When an O atom (bonded to 1 In, 2 Ga and 1 Zn; 3.75 Å from the defect) at an O vacancy holding one H (charge -1; as H on metal; the missing O was bonded to 2 In and 1 Zn; nearest metals In at 2.0 Å, In at 2.1 Å, Zn at 2.7 Å, Zn at 3.5 Å and In at 3.6 Å) in a-InGaZnO4 (low density, 5.53 g/cc) is calculated with HSE06 on r2SCAN geometries (remark: such values missed their lab check; a learned potential made the glass; it may ionize in a larger cell; metals trap two of the electrons, and in HSE06 such forms are almost never as stable as charge +1), the ¹⁷O NMR quadrupolar coupling parameter C_Q is 4.89 MHz.